## Zr₃MoC₂N₂ (space group P-6m2, #187)
PBEsol results
lowest optical phonon at the zone centre (negative if imaginary): 114.0 cm⁻¹
resistivity from phonons at 300 K (in the basal plane): 37.67 μΩ cm
resistivity from phonons at 300 K (along c): 37.19 μΩ cm
electron-phonon coupling constant λ: 0.294
electrons' mean free path at 300 K: 8.827 nm

## LiTiRuSb (space group F-43m)
HSE06 results
calculated band gap: 1.66 eV